DFT results

rhombohedral C10Si8SnTi [R3m, No. 160] by PBEsol0 (remark: doubtful: it includes the strain energy of another functional's geometry) -> alloy formation enthalpy from the R3m parent compounds SnSi4C5 and TiSi4C5 5.537 meV per atom